compound; symmetry; case; method; remark; result
o-HfO₂; Pca2₁, orthorhombic; Al–F complex (Al_Hf–F_O), charge +1, spin 1/2, on the O site with 3 Hf at a mean 2.10 Å, about C1 symmetry, nucleus: Hf with 7 O at 2.01 to 2.55 Å, 2.55 Å from the atom with the most spin; HSE06; "a lower, rearranged state exists; the electron may be partly the host's own"; "net spin on the atom (in its Voronoi cell) -0.001 electrons; net d spin on the atom (in its PAW sphere) -0.003 electrons"
4H-SiC; P6₃mc, hexagonal; Cd incorporated on the Si sublattice, 4H polytype, charge 0, spin 1, on the hexagonal site of Si, about Cs symmetry, nucleus: Si with 4 C at 1.84 to 1.89 Å, 1.84 Å from the atom with the most spin, mean of 2 alike; DD-PBE0 on HSE06 geometries; -; net spin on the atom (in its Voronoi cell) 0.005 electrons
wurtzite GaN; P63mc; Mn on Ga's site next to interstitial F, charge 0, spin 3/2, about Cs symmetry, nucleus: Mn with 1 F at 1.82 Å and 4 N at 1.92 to 2.02 Å, part of the defect and with the most spin; r²SCAN on HSE06 geometries; -; net spin on the atom (in its Voronoi cell) 3.022 electrons
C; Fd3̄m, cubic; substitutional Mn atom, charge 0, spin 1/2, about D2d symmetry, nucleus: Mn with 12 C at 1.76 to 2.57 Å, part of the defect and with the most spin; PBEsol on HSE06 geometries; -; net spin on the atom (in its Voronoi cell) 0.964 electrons
monoclinic ZrO2; P21/c; Ta on Zr's site, charge 0, spin 1/2, about C1 symmetry, nucleus: O with 1 Ta at 2.12 Å and 3 Zr at 2.16 to 2.27 Å, 2.12 Å from the atom with the most spin; r²SCAN on HSE06 geometries; -; net spin on the atom (in its Voronoi cell) 0.031 electrons
hexagonal La₂O₃; P3̄m1, trigonal; Hf–O complex (Hf_La–Oᵢ), charge +2, spin 1/2, about C1 symmetry, nucleus: La with 8 O at 2.34 to 3.03 Å, 2.77 Å from the atom with the most spin; PBEsol on HSE06 geometries; -; net spin on the atom (in its Voronoi cell) -0.005 electrons
beta-Si₃N₄; -; Tc incorporated on the Si sublattice, charge 0, spin 1/2, about Cs symmetry, nucleus: Tc with 4 N at 1.87 to 2.02 Å, part of the defect and with the most spin; PBEsol on HSE06 geometries; -; net spin on the atom (in its Voronoi cell) 0.659 electrons
Si; -; Au–In complex (Au_Si–In_Si), charge -1, spin 1/2, about Cs symmetry, nucleus: Si with 3 Si at 2.33 to 2.36 Å and 1 In at 2.54 Å, 4.57 Å from the atom with the most spin, mean of 2 alike; r²SCAN on HSE06 geometries; -; net spin on the atom (in its Voronoi cell) 0.029 electrons
MgO; -; Hg incorporated on the Mg sublattice, charge +2, spin 1, about Oh symmetry, nucleus: Mg with 6 O at 2.05 to 2.16 Å, 3.05 Å from the atom with the most spin, mean of 12 alike; HSE06; -; "net spin on the atom (in its Voronoi cell) -0.004 electrons; net p spin on the atom (in its PAW sphere) -0.001 electrons"
zinc-blende Si₀.₅Ge₀.₅; -; Cr in an interstitial position, an ordered alloy, charge +1, spin 5/2, about Td symmetry, nucleus: Si with 4 Ge at 2.40 Å, 4.62 Å from the atom with the most spin, mean of 12 alike; HSE06; -; "net spin on the atom (in its Voronoi cell) 0.007 electrons; net s spin on the atom (in its PAW sphere) 0.001 electrons; net p spin on the atom (in its PAW sphere) 0.001 electrons; net d spin on the atom (in its PAW sphere) 0.001 electrons"
C-type Y₂O₃; -; Ni incorporated on the Y sublattice, charge 0, spin 1/2, on the Y site with 6 O at a mean 2.28 Å, about Ci symmetry, nucleus: Y with 6 O at 2.24 to 2.34 Å, 3.4 Å from the atom with the most spin, mean of 2 alike; PBEsol on HSE06 geometries; -; net spin on the atom (in its Voronoi cell) 0.001 electrons
rutile SnO2; P42/mnm; N on O's site next to N on O's site, charge -1, spin 1/2, about Cs symmetry, nucleus: Sn with 1 N at 2.01 Å and 5 O at 2.09 to 2.10 Å, 3.57 Å from the atom with the most spin; PBEsol on HSE06 geometries; -; net spin on the atom (in its Voronoi cell) -0.001 electrons
hafnon (HfSiO₄); -; F–P complex (F_O–P_Si), charge -1, spin 1/2, about C1 symmetry, nucleus: F with 2 Hf at 2.06 to 2.21 Å and 1 O at 2.36 Å, part of the defect, 2.65 Å from the atom with the most spin; HSE06; this charge is never the stable one; "net spin on the atom (in its Voronoi cell) 0.030 electrons; net s spin on the atom (in its PAW sphere) 0.002 electrons; net p spin on the atom (in its PAW sphere) 0.006 electrons"
AlN; -; Hf–Hf complex (Hf_Al–Hf_Al), charge -1, spin 1/2, about Cs symmetry, nucleus: Hf with 5 N at 2.04 to 2.93 Å, part of the defect and with the most spin, mean of 2 alike; HSE06; -; "net spin on the atom (in its Voronoi cell) 0.250 electrons; net s spin on the atom (in its PAW sphere) 0.001 electrons; net p spin on the atom (in its PAW sphere) 0.004 electrons; net d spin on the atom (in its PAW sphere) 0.173 electrons"